Simulation summary

elpasolite AlF6NaRb2 by AFQMC on cohesion (against r2SCAN) -> change in cohesive energy on going from DFT to auxiliary-field QMC 0.03 eV per atom
RaI2 (radium iodide) (Fm-3m) by AFQMC on cohesion (against r2SCAN) -> change in cohesive energy on going from DFT to auxiliary-field QMC 0.09 eV per atom
BeHgTe2 (P42/m) by AFQMC on cohesion (against r2SCAN+rVV10) -> change in cohesive energy on going from DFT to auxiliary-field QMC -0.18 eV per atom
Be3Zn3P4 (Pmm2) by AFQMC on cohesion (against r2SCAN) -> change in cohesive energy on going from DFT to auxiliary-field QMC -0.07 eV per atom
AsKMoS (R3m) by AFQMC on cohesion (against r2SCAN+rVV10) -> change in cohesive energy on going from DFT to auxiliary-field QMC 0.12 eV per atom
scheelite-type SrMoO4 (I41/a) by AFQMC on cohesion (against r2SCAN) -> change in cohesive energy on going from DFT to auxiliary-field QMC -0.03 eV per atom
MoN2Zn (R3m) by AFQMC on cohesion (against r2SCAN) -> change in cohesive energy on going from DFT to auxiliary-field QMC 0.25 eV per atom
MgMo2N4 (R-3m) by AFQMC on cohesion (against r2SCAN) -> change in cohesive energy on going from DFT to auxiliary-field QMC 0.29 eV per atom